Calculated properties

According to PET-OMAD-S (machine-learned potential), Bi<sub>Sn</sub> in TaSnSe<sub>2</sub> (P-6m2) (1 of 9 replaced) has a substitution energy of 0.0 eV.
At the PET-OMat-S (machine-learned potential) level, Sn<sub>Bi</sub> (site 2 of 2) in ScBi<sub>2</sub>InO<sub>6</sub> (R3) (1 of 8 replaced) shows a substitution energy of 0.4 eV.
According to PET-OMat-S (machine-learned potential), Se substituting for Te (next to 3 Ca, 1 La and 2 Y) in Ca4LaY3Te8 (R-3m) (1 in 16) has a substitution energy of -0.7 eV.
According to r²SCAN, Ti<sub>In</sub> in B2 PdIn (1 of 16 replaced) has a substitution energy of 0.0 eV.
At the GGA-PBEsol level, Ni<sub>Mg</sub> (site 1 of 2) in Mg<sub>3</sub>Sc<sub>9</sub>O<sub>2</sub> (P-3m1) (1 of 6 replaced) shows a substitution energy of 0.0 eV.
According to HSE, S<sub>O</sub> in delafossite YCuO<sub>2</sub> (R-3m) (1 of 26 replaced) has a substitution energy of 2.8 eV.
At the SCAN+rVV10 level, Si<sub>N</sub> in rhombohedral BN (1 of 32 replaced) shows a substitution energy of 9.1 eV.
At the GGA-PBEsol level, Ni<sub>Zn</sub> in kesterite Cu<sub>2</sub>ZnGeTe<sub>4</sub> (1 of 4 replaced) shows a substitution energy of 0.6 eV.
According to GGA-PBEsol, Pt<sub>Ta</sub> in β-TaNO (1 of 8 replaced) has a substitution energy of 8.5 eV.
According to HSE, Sb<sub>In</sub> in InP (1 of 16 replaced) (remark: doubtful: it includes the strain energy of another functional's geometry) has a substitution energy of 2.5 eV.
At the r²SCAN+D3(BJ) level, C<sub>O</sub> (site 1 of 4) in CaAl<sub>4</sub>O<sub>7</sub> (C2/c) (1 of 28 replaced) shows a substitution energy of 9.0 eV.
According to vdW-DF-C09, Ni<sub>Cu</sub> in chalcopyrite CuAlSe<sub>2</sub> (I-42d) (1 of 16 replaced) (remark: doubtful: it includes the strain energy of another functional's geometry) has a substitution energy of 1.0 eV.
According to r²SCAN+D3(BJ), Zn<sub>Ge</sub> in orthorhombic CuGeO<sub>3</sub> (1 of 8 replaced) (remark: not the ground state) has a substitution energy of 2.7 eV.
At the GGA-PBEsol level, Ag<sub>Sr</sub> (site 1 of 2) in SrAuP (P-6m2) (1 of 12 replaced) shows a substitution energy of 3.2 eV.
At the mBEEF level, Sc substituting for Sn in NiAs-type SnCu (P63/mmc) (1 in 16) (remark: doubtful: it includes the strain energy of another functional's geometry) shows a substitution energy of -0.5 eV.
At the SevenNet-l3i5 (machine-learned potential) level, Sc substituting for Ti (next to 2 Co, 4 Cu and 8 Ti) in Ti2CoCu (P4mm) (1 in 16) (remark: doubtful: it relaxed to a cell whose proportions differ from the given one's by over 8%) shows a substitution energy of 0.0 eV.